r2SCAN+rVV10 run on CuInP₂S₆-type monolayer of CuSbP₂S₆, uniform polarization reversal at fixed lattice, at the transition state (remark: not checked against measurements) finished: shortest Sb-S distance (Sb with 6 neighbors) = 2.66 Å, longest Sb-S distance (Sb with 6 neighbors) = 2.90 Å, shortest Cu-S distance (Cu with 6 neighbors) = 2.29 Å, longest Cu-S distance (Cu with 6 neighbors) = 3.41 Å